Relaxed structures from a DFT study of F on N's site at the threading mixed (a+c) dislocation in GaN (P63mc)

They can include metastable forms and reference structures, such as a clean host or a free molecule. Learned potentials proposed many of the starting structures, and made any amorphous part.

The defect in the dipole's cell (FGa336N335, charge -1, net moment 1 μB), relaxed in r2SCAN:
672
Lattice="19.2073 -19.3712 2.4399 18.9034 19.3712 -3.2153 0 0 10.3674" pbc="T T T"
N 21.712 9.217 -1.762
N 16.958 12.019 -1.834
N 23.347 11.992 -1.768
N 20.18 11.991 -1.723
Ga 13.658 10.213 -1.614
N 18.789 14.782 -1.579
N 21.96 14.763 -1.591
N 15.572 14.884 -1.632
Ga 28.041 7.442 -1.492
Ga 26.452 10.157 -1.355
N 20.672 17.544 -1.362
Ga 16.884 10.137 -1.271
Ga 15.33 12.974 -1.266
N 17.506 17.597 -1.308
Ga 24.914 7.417 -1.192
Ga 23.303 10.155 -1.162
Ga 24.948 12.912 -1.162
Ga 26.623 4.703 -1.12
Ga 18.542 7.363 -1.145
Ga 21.757 7.388 -1.081
Ga 20.115 10.137 -1.13
Ga 18.586 12.909 -1.075
Ga 21.788 12.907 -1.054
Ga 20.332 4.619 -0.922
Ga 23.512 4.642 -0.943
Ga 17.237 15.719 -0.852
Ga 20.411 15.679 -0.869
Ga 28.598 2.061 -0.792
Ga 22.297 1.866 -0.653
Ga 25.46 1.899 -0.713
Ga 19.135 1.832 -0.641
Ga 19.137 18.468 -0.619
Ga 30.337 -0.572 -0.459
Ga 35.401 1.051 -0.521
Ga 32.188 1.281 -0.55
Ga 27.353 -0.836 -0.396
N 7.083 4.633 -0.287
N 32.572 4.79 -0.332
Ga 12.854 0.547 -0.133
Ga 34.172 3.797 -0.059
N 10.358 4.576 -0.13
N 8.849 7.374 -0.104
Ga 29.408 -3.607 -0.002
Ga 9.894 0.846 0.033
N 10.494 10.16 0.002
Ga 3.595 0.926 0.091
Ga 6.752 0.916 0.056
N 12.118 7.326 0.178
Ga 16.778 -3.793 0.308
Ga 5.453 3.697 0.274
Ga 8.663 3.669 0.325
N 29.557 4.791 0.291
N 13.722 4.418 0.387
Ga 7.204 6.463 0.433
N 27.98 7.465 0.448
N 13.718 10.201 0.363
Ga 31.215 -6.243 0.466
Ga 11.933 3.586 0.545
Ga 10.428 6.421 0.606
N 15.326 7.302 0.57
N 26.407 10.18 0.589
N 12.201 -4.774 0.732
N 16.919 10.14 0.695
N 15.394 13.006 0.697
Ga 15.389 -6.584 0.835
Ga 31.193 4.083 0.757
N 26.599 4.681 0.822
N 18.564 7.342 0.819
N 24.894 7.413 0.754
Ga 12.074 9.222 0.798
N 20.12 10.138 0.827
N 23.283 10.165 0.788
N 24.903 12.945 0.787
N 10.642 -7.441 0.897
N 17.124 4.518 0.913
Ga 29.604 6.598 0.906
N 21.761 7.376 0.873
N 18.59 12.925 0.885
N 21.764 12.929 0.9
N 20.36 4.588 1.038
N 23.524 4.621 1.008
Ga 13.672 6.306 0.99
Ga 13.67 12.102 0.986
Ga 13.838 -9.269 1.086
Ga 28.018 9.267 1.077
N 17.252 15.749 1.096
N 20.386 15.715 1.084
Ga 13.841 -4.057 1.188
N 33.582 -1.574 1.245
N 25.495 1.868 1.246
N 28.654 1.994 1.161
Ga 15.261 9.202 1.163
N 7.555 -7.392 1.254
Ga 12.273 -6.584 1.344
N 9.235 -4.67 1.281
N 16.007 1.648 1.338
N 19.162 1.789 1.318
N 22.326 1.837 1.304
Ga 26.502 6.522 1.325
N 19.097 18.512 1.332
N 35.396 1.073 1.433
N 32.244 1.345 1.392
Ga 28.198 3.821 1.42
Ga 16.944 6.417 1.39
Ga 18.503 9.211 1.41
Ga 24.881 9.243 1.356
Ga 16.927 11.997 1.381
Ga 10.689 -9.243 1.515
N 6.181 -4.611 1.521
N 30.333 -0.56 1.466
Ga 20.185 6.457 1.545
Ga 23.37 6.476 1.522
Ga 21.717 9.225 1.468
Ga 20.166 11.976 1.503
Ga 23.35 11.988 1.466
N 11.209 -1.986 1.566
N 21.064 -0.959 1.633
N 24.224 -0.925 1.586
N 27.368 -0.867 1.555
Ga 15.598 3.524 1.568
Ga 21.946 14.745 1.64
Ga 15.567 14.826 1.589
Ga 33.276 -3.459 1.668
N 8.076 -1.851 1.699
N 14.76 -1.361 1.696
N 17.892 -1.049 1.706
Ga 18.804 3.662 1.73
Ga 25.138 3.724 1.676
Ga 18.781 14.747 1.651
Ga 9.167 -6.507 1.795
N 4.925 -1.831 1.794
N 12.834 0.573 1.796
Ga 21.994 3.699 1.757
Ga 10.837 -3.822 1.858
N 22.988 -3.709 1.893
N 26.169 -3.679 1.888
Ga 35.232 -0.793 1.939
N 34.145 3.878 1.874
Ga 20.648 17.521 1.865
Ga 17.493 17.554 1.914
N 19.846 -3.744 1.994
N 29.407 -3.601 1.969
Ga 32.134 -0.571 2.029
N 3.615 0.947 2.045
N 6.774 0.94 2.01
N 9.908 0.883 1.984
Ga 23.964 0.946 2.016
Ga 27.155 1.011 1.963
N 23.078 -14.725 2.137
N 24.779 -6.468 2.102
Ga 17.664 0.839 2.087
Ga 20.799 0.915 2.055
Ga 30.354 1.442 2.053
N 19.916 -14.707 2.226
N 24.819 -11.979 2.231
N 23.25 -9.231 2.229
N 21.597 -6.487 2.156
N 28.008 -6.432 2.188
N 16.755 -3.877 2.244
Ga 7.783 -3.708 2.153
Ga 14.656 0.585 2.239
Ga 33.856 2.028 2.207
N 5.473 3.717 2.231
N 21.627 -11.978 2.271
N 26.461 -9.22 2.255
Ga 4.661 -3.69 2.29
Ga 22.7 -1.84 2.341
Ga 25.864 -1.802 2.31
Ga 29.041 -1.714 2.278
N 8.692 3.699 2.287
N 16.789 -14.649 2.433
N 20.079 -9.246 2.352
N 18.456 -6.535 2.361
Ga 19.542 -1.878 2.416
Ga 12.882 -1.393 2.403
Ga 9.719 -0.999 2.393
N 7.218 6.474 2.391
N 18.471 -11.964 2.451
N 31.286 -6.375 2.455
Ga 16.386 -2.029 2.522
Ga 3.383 -0.917 2.537
Ga 6.544 -0.927 2.474
N 11.967 3.602 2.502
Ga 19.645 -18.432 2.599
N 16.928 -9.252 2.627
Ga 24.619 -4.593 2.597
Ga 27.84 -4.533 2.649
N 31.072 3.771 2.57
N 10.463 6.43 2.573
Ga 21.462 -4.622 2.654
Ga 11.571 1.709 2.708
Ga 8.399 1.822 2.729
Ga 5.231 1.853 2.734
Ga 21.49 -15.675 2.757
N 15.332 -11.931 2.779
Ga 23.214 -7.375 2.8
Ga 26.411 -7.344 2.813
N 15.329 -6.556 2.774
Ga 18.372 -4.68 2.843
Ga 2.071 1.857 2.783
N 29.542 6.536 2.845
N 12.114 9.199 2.772
Ga 18.358 -15.646 2.893
Ga 23.22 -12.907 2.852
Ga 21.686 -10.151 2.926
Ga 24.858 -10.132 2.873
Ga 20.072 -7.408 2.934
Ga 31.11 -4.461 2.945
Ga 7.102 4.61 2.936
Ga 32.674 4.693 2.919
Ga 20.064 -12.907 2.961
Ga 28.065 -10.129 2.972
N 13.78 -9.239 3.026
Ga 29.647 -7.305 2.985
N 13.721 -3.774 3.005
N 13.737 6.306 2.968
N 27.968 9.238 3.018
N 13.719 12.095 2.962
Ga 18.544 -10.158 3.125
Ga 10.365 4.54 3.084
Ga 8.837 7.367 3.115
N 15.302 9.192 3.137
Ga 16.937 -12.877 3.21
N 12.2 -11.896 3.225
Ga 16.958 -7.436 3.235
Ga 10.454 10.169 3.218
N 12.21 -6.526 3.283
Ga 15.31 -4.717 3.327
N 26.448 6.479 3.269
N 24.853 9.228 3.302
N 28.102 3.73 3.359
N 16.974 6.394 3.357
Ga 12.078 7.315 3.387
N 18.521 9.208 3.373
N 21.711 9.217 3.422
N 16.955 12.017 3.355
N 23.347 11.993 3.416
Ga 15.408 -10.139 3.465
N 10.633 -9.209 3.456
N 15.539 3.529 3.508
Ga 29.698 4.739 3.539
N 20.176 6.434 3.503
N 23.337 6.446 3.473
N 20.179 11.99 3.462
Ga 13.829 -12.797 3.629
N 33.417 -3.378 3.55
N 25.07 3.674 3.623
Ga 13.759 4.434 3.623
Ga 13.659 10.208 3.57
N 18.778 14.779 3.612
N 21.956 14.763 3.594
N 15.538 14.882 3.562
Ga 13.834 -7.444 3.679
N 9.107 -6.464 3.738
N 18.763 3.63 3.689
N 21.943 3.659 3.711
Ga 28.04 7.442 3.692
N 10.739 -3.737 3.793
Ga 15.288 7.316 3.779
Ga 26.451 10.158 3.828
N 20.668 17.543 3.821
Ga 12.261 -10.109 3.888
N 35.195 -0.749 3.87
N 27.085 0.962 3.923
Ga 16.883 10.136 3.908
Ga 15.333 12.987 3.897
N 17.503 17.586 3.874
Ga 12.352 -4.727 3.978
N 32.146 -0.575 3.951
N 17.615 0.797 4.037
N 20.743 0.867 4.008
N 23.897 0.897 3.972
N 30.3 1.321 3.992
Ga 18.542 7.362 4.039
Ga 24.914 7.417 3.992
Ga 23.302 10.155 4.022
Ga 24.947 12.912 4.022
Ga 10.708 -7.419 4.142
N 7.717 -3.658 4.098
Ga 17.079 4.57 4.125
Ga 26.622 4.703 4.064
Ga 21.756 7.388 4.103
Ga 20.114 10.137 4.053
Ga 18.583 12.907 4.106
Ga 21.786 12.907 4.13
N 4.612 -3.649 4.24
N 28.969 -1.772 4.234
N 14.618 0.556 4.172
N 33.855 2.101 4.156
Ga 23.511 4.643 4.241
N 22.64 -1.889 4.296
N 25.804 -1.85 4.266
N 12.827 -1.319 4.338
Ga 20.332 4.619 4.261
Ga 17.199 15.709 4.296
Ga 20.402 15.678 4.309
N 19.486 -1.933 4.37
Ga 33.562 -1.703 4.439
N 6.486 -0.88 4.428
N 9.659 -0.947 4.351
Ga 28.598 2.058 4.395
Ga 7.582 -7.392 4.495
Ga 9.266 -4.693 4.525
N 16.381 -2.109 4.472
N 3.334 -0.875 4.49
Ga 19.135 1.832 4.543
Ga 22.296 1.866 4.531
Ga 25.459 1.899 4.47
N 19.657 -18.405 4.553
N 21.396 -4.667 4.604
N 24.558 -4.633 4.552
N 27.756 -4.581 4.606
Ga 15.984 1.726 4.559
Ga 19.127 18.463 4.56
N 21.501 -15.655 4.71
Ga 30.339 -0.574 4.712
Ga 35.377 1.018 4.664
Ga 32.215 1.253 4.652
N 11.507 1.791 4.666
N 2.023 1.897 4.735
N 5.187 1.891 4.687
N 8.358 1.868 4.685
N 18.355 -15.62 4.839
N 23.222 -12.896 4.805
N 24.85 -10.139 4.83
N 23.178 -7.398 4.753
N 26.388 -7.373 4.774
N 18.287 -4.74 4.787
Ga 6.176 -4.626 4.757
N 30.942 -4.553 4.826
Ga 11.158 -2.07 4.801
Ga 24.202 -0.894 4.816
Ga 27.35 -0.836 4.787
N 20.05 -12.895 4.909
N 21.662 -10.154 4.876
N 28.072 -10.148 4.935
N 20.018 -7.432 4.88
Ga 8.045 -1.882 4.926
Ga 14.732 -1.277 4.934
Ga 17.873 -0.987 4.928
Ga 21.043 -0.922 4.86
N 7.081 4.631 4.897
N 32.572 4.788 4.854
N 29.635 -7.368 4.952
Ga 4.898 -1.852 5.023
N 18.503 -10.16 5.069
Ga 22.963 -3.679 5.123
Ga 26.131 -3.651 5.112
Ga 12.854 0.547 5.051
Ga 34.174 3.793 5.124
N 10.359 4.576 5.054
N 8.846 7.369 5.08
N 16.905 -12.855 5.151
N 16.884 -7.47 5.177
Ga 19.834 -3.706 5.228
Ga 29.355 -3.607 5.204
Ga 9.894 0.846 5.217
Ga 6.751 0.915 5.239
N 10.484 10.148 5.187
Ga 18.129 -17.475 5.326
Ga 24.766 -6.441 5.328
N 15.188 -4.81 5.264
Ga 3.592 0.925 5.275
Ga 23.113 -14.75 5.367
N 15.349 -10.157 5.405
Ga 21.599 -6.462 5.388
Ga 27.979 -6.402 5.402
N 12.118 7.325 5.361
Ga 19.966 -14.742 5.463
Ga 21.657 -11.987 5.506
Ga 24.83 -11.983 5.458
Ga 23.259 -9.219 5.459
Ga 26.451 -9.207 5.477
Ga 16.777 -3.793 5.492
Ga 5.452 3.696 5.457
Ga 8.663 3.668 5.509
N 29.557 4.789 5.477
N 13.719 10.205 5.547
N 13.761 -12.837 5.568
Ga 20.107 -9.236 5.589
N 13.757 -7.48 5.619
Ga 18.48 -6.506 5.602
N 13.723 4.417 5.571
Ga 7.202 6.46 5.617
N 27.98 7.464 5.632
Ga 16.862 -14.697 5.675
Ga 18.523 -11.981 5.691
Ga 31.185 -6.3 5.664
Ga 11.933 3.586 5.728
N 12.198 -10.138 5.828
Ga 10.428 6.42 5.79
N 15.326 7.304 5.753
N 26.407 10.18 5.773
Ga 16.976 -9.263 5.869
N 12.2 -4.774 5.915
Ga 31.192 4.075 5.94
N 24.894 7.413 5.938
N 16.914 10.146 5.877
N 15.378 13.045 5.89
Ga 15.398 -11.967 6.022
Ga 15.388 -6.584 6.019
N 26.6 4.679 6.007
N 18.563 7.345 6.003
Ga 12.071 9.221 5.98
N 20.118 10.14 6.01
N 23.282 10.165 5.972
N 24.903 12.945 5.971
N 10.641 -7.44 6.081
N 17.124 4.519 6.097
Ga 29.604 6.596 6.09
N 21.761 7.377 6.057
N 18.584 12.93 6.07
N 21.762 12.931 6.084
N 20.359 4.589 6.222
N 23.524 4.621 6.192
Ga 13.672 6.306 6.174
Ga 13.642 12.106 6.165
Ga 13.837 -9.269 6.27
N 28.654 1.987 6.348
Ga 15.257 9.202 6.349
Ga 28.017 9.267 6.26
N 20.387 15.72 6.264
N 17.249 15.762 6.264
N 7.555 -7.392 6.437
Ga 13.84 -4.057 6.372
N 33.549 -1.699 6.413
N 25.493 1.868 6.429
Ga 12.268 -11.934 6.468
Ga 12.272 -6.584 6.528
N 9.234 -4.669 6.465
N 16.006 1.648 6.521
N 19.161 1.79 6.502
N 22.326 1.837 6.488
Ga 26.503 6.521 6.509
Ga 24.88 9.243 6.539
N 19.101 18.514 6.515
Ga 33.035 -3.602 6.631
N 30.329 -0.576 6.643
N 35.382 1.047 6.617
N 32.251 1.314 6.59
Ga 28.2 3.816 6.604
Ga 16.943 6.417 6.574
Ga 18.502 9.213 6.594
Ga 16.929 11.99 6.567
Ga 23.349 11.988 6.649
Ga 10.689 -9.243 6.699
N 6.18 -4.611 6.705
N 27.363 -0.867 6.738
Ga 20.184 6.458 6.729
Ga 23.37 6.476 6.706
Ga 21.716 9.226 6.652
Ga 20.165 11.978 6.687
N 11.209 -1.986 6.75
N 21.063 -0.959 6.816
N 24.222 -0.925 6.77
Ga 15.597 3.524 6.752
Ga 21.947 14.746 6.823
Ga 15.712 14.756 6.822
Ga 18.795 14.754 6.828
N 8.075 -1.851 6.883
N 14.76 -1.361 6.88
N 17.891 -1.049 6.89
Ga 18.804 3.662 6.914
Ga 21.993 3.7 6.94
Ga 25.137 3.724 6.859
Ga 9.166 -6.507 6.979
Ga 10.836 -3.822 7.042
N 4.923 -1.831 6.978
N 12.834 0.573 6.98
Ga 20.653 17.524 7.05
N 22.983 -3.709 7.077
N 26.157 -3.681 7.072
Ga 35.187 -0.84 7.063
Ga 27.152 1.01 7.147
N 34.147 3.868 7.057
Ga 17.506 17.568 7.103
N 19.844 -3.744 7.178
N 29.36 -3.6 7.156
Ga 32.143 -0.625 7.166
N 3.614 0.946 7.229
N 6.773 0.94 7.193
N 9.907 0.884 7.168
Ga 20.798 0.915 7.239
Ga 23.963 0.946 7.2
Ga 30.354 1.404 7.225
N 18.085 -17.426 7.276
N 23.076 -14.726 7.321
N 21.595 -6.487 7.34
N 24.775 -6.469 7.286
Ga 7.782 -3.708 7.337
Ga 17.664 0.84 7.271
N 19.914 -14.709 7.411
N 24.817 -11.981 7.415
N 23.248 -9.232 7.412
N 26.458 -9.224 7.438
N 27.999 -6.436 7.37
N 16.754 -3.877 7.428
Ga 14.655 0.586 7.422
Ga 33.856 2.015 7.39
N 5.473 3.717 7.414
N 21.625 -11.98 7.455
N 20.078 -9.246 7.535
N 18.455 -6.535 7.545
Ga 4.658 -3.69 7.473
Ga 22.698 -1.84 7.525
Ga 25.861 -1.804 7.494
Ga 29.032 -1.715 7.466
N 8.692 3.699 7.471
N 16.789 -14.648 7.617
N 18.471 -11.964 7.635
N 31.249 -6.424 7.636
Ga 19.541 -1.878 7.599
Ga 12.881 -1.392 7.586
Ga 9.718 -0.999 7.576
N 7.22 6.476 7.576
Ga 16.386 -2.029 7.706
Ga 3.38 -0.918 7.72
Ga 6.543 -0.927 7.657
N 11.967 3.602 7.686
Ga 19.639 -18.436 7.782
N 16.927 -9.253 7.81
Ga 21.459 -4.623 7.838
Ga 24.613 -4.594 7.781
Ga 27.824 -4.539 7.841
N 31.078 3.769 7.754
N 10.463 6.431 7.757
Ga 21.488 -15.677 7.941
Ga 11.57 1.709 7.892
Ga 8.398 1.822 7.913
Ga 5.23 1.853 7.917
Ga 23.219 -12.908 8.036
N 15.332 -11.932 7.963
Ga 23.211 -7.377 7.984
Ga 26.405 -7.348 7.995
N 15.329 -6.556 7.957
Ga 18.37 -4.68 8.027
Ga 31.101 -4.46 8
Ga 2.068 1.855 7.965
N 29.544 6.535 8.028
N 12.115 9.202 7.954
Ga 18.353 -15.654 8.076
Ga 20.063 -12.909 8.145
Ga 21.684 -10.152 8.11
Ga 24.856 -10.134 8.057
Ga 20.071 -7.409 8.118
Ga 7.102 4.611 8.12
Ga 32.678 4.693 8.098
N 13.721 12.099 8.141
Ga 28.06 -10.137 8.157
N 13.779 -9.239 8.21
Ga 29.63 -7.32 8.181
N 13.721 -3.774 8.189
N 13.737 6.308 8.152
N 27.969 9.238 8.201
Ga 18.543 -10.158 8.309
Ga 10.365 4.541 8.267
Ga 8.839 7.371 8.299
N 15.302 9.194 8.322
Ga 16.937 -12.878 8.394
N 12.199 -11.897 8.409
Ga 16.957 -7.437 8.418
Ga 10.461 10.181 8.402
N 12.209 -6.527 8.467
Ga 15.31 -4.718 8.51
N 28.105 3.73 8.543
N 16.974 6.394 8.541
N 26.448 6.479 8.453
N 24.853 9.227 8.486
Ga 15.407 -10.139 8.648
N 10.633 -9.209 8.64
Ga 12.078 7.317 8.571
N 18.522 9.209 8.555
N 15.539 3.53 8.691
Ga 29.701 4.737 8.72
N 20.176 6.434 8.687
N 23.337 6.446 8.657
Ga 13.829 -12.799 8.812
N 25.071 3.674 8.806
Ga 13.759 4.435 8.806
Ga 13.834 -7.444 8.863
N 9.106 -6.464 8.922
F 33.665 -3.195 8.938
N 18.763 3.63 8.872
N 21.943 3.659 8.895
N 10.739 -3.737 8.977
N 35.225 -0.722 9.022
Ga 15.288 7.317 8.963
Ga 12.261 -10.11 9.072
N 32.131 -0.587 9.103
N 27.086 0.962 9.108
Ga 12.351 -4.728 9.162
N 17.615 0.797 9.221
N 20.743 0.867 9.192
N 23.899 0.897 9.156
N 30.296 1.313 9.167
Ga 10.708 -7.42 9.325
N 7.716 -3.658 9.282
N 33.853 2.097 9.341
Ga 17.079 4.571 9.309
N 4.612 -3.648 9.423
N 25.807 -1.85 9.45
N 28.975 -1.767 9.422
N 14.618 0.556 9.356
N 22.641 -1.889 9.48
N 12.827 -1.319 9.522
N 9.659 -0.947 9.535
N 19.487 -1.933 9.554
N 6.487 -0.88 9.612
N 19.655 -18.411 9.737
Ga 7.581 -7.392 9.678
Ga 9.265 -4.693 9.709
N 24.567 -4.632 9.737
N 16.381 -2.109 9.656
Ga 33.623 -1.432 9.747
N 3.336 -0.873 9.673
Ga 15.984 1.727 9.743
N 21.399 -4.666 9.788
N 27.779 -4.575 9.801
N 11.507 1.791 9.85
N 21.5 -15.657 9.894
N 23.18 -7.398 9.938
Ga 6.176 -4.626 9.941
N 31.002 -4.522 9.918
N 2.027 1.898 9.918
N 5.188 1.892 9.871
N 8.359 1.868 9.869
N 18.352 -15.629 10.022
N 23.222 -12.896 9.989
N 24.852 -10.138 10.014
N 26.392 -7.37 9.957
N 18.288 -4.74 9.97
Ga 11.158 -2.07 9.985
Ga 21.044 -0.922 10.044
Ga 24.205 -0.894 9.999
N 20.05 -12.898 10.093
N 21.662 -10.155 10.06
N 28.076 -10.142 10.121
N 20.019 -7.432 10.064
N 29.649 -7.349 10.149
Ga 8.046 -1.882 10.11
Ga 14.733 -1.277 10.117
Ga 17.874 -0.987 10.112
Ga 4.9 -1.851 10.207
N 16.905 -12.858 10.335
N 18.503 -10.161 10.253
Ga 22.968 -3.68 10.307
Ga 26.145 -3.65 10.297
N 16.885 -7.47 10.361
N 15.189 -4.81 10.447
Ga 19.836 -3.706 10.412
Ga 18.12 -17.489 10.5
Ga 24.769 -6.441 10.512
Ga 23.112 -14.75 10.551
Ga 19.963 -14.746 10.645
Ga 24.831 -11.983 10.642
N 15.35 -10.158 10.589
Ga 23.259 -9.219 10.643
Ga 21.6 -6.462 10.572
Ga 27.985 -6.398 10.588
Ga 21.657 -11.988 10.689
Ga 26.453 -9.205 10.662
N 13.763 -12.837 10.751
Ga 20.108 -9.237 10.772
N 13.758 -7.48 10.803
Ga 18.48 -6.506 10.786
Ga 16.862 -14.702 10.857
Ga 18.523 -11.982 10.874
N 12.198 -10.139 11.011
Ga 16.976 -9.263 11.052
Ga 15.399 -11.967 11.205
Ga 12.269 -11.935 11.652
N 18.097 -17.417 12.453
